DFT results

crystal	system	method	bond distance between the boron centre and the carboxyl O donor atom [angstrom]	B–N coordination bond length for the ligand's amine group [angstrom]	r(B-OH) [angstrom]
[B(C₂H₄NO₂)(C₂H₅NO₂)(OH)₂] in aqueous solution	tetrahedral, singlet, ligand bound by 1 amine N and 1 carboxyl O, protonated at amine N; ligand, in any protonation state: glycinate	B3LYP-D4/C-PCM with no outer waters	1.542	1.620	1.424